DFT results

Within HSE06 hybrid DFT, Al3GaN2PSb in Amm2 (remark: doubtful: it includes the strain energy of another functional's geometry) is found to have an energy of mixing from Ga4N2PSb and Al4N2PSb in the Amm2 structure of -1.663 meV/atom.